DFT results

crystal  symmetry  functional  V/N [Å3/atom]
CdBrCl  R3m, rhombohedral  HSE06+D3  26.4